{"compound": "B1 HfC", "method": "r2SCAN", "net moment [μB/atom]": 0.00}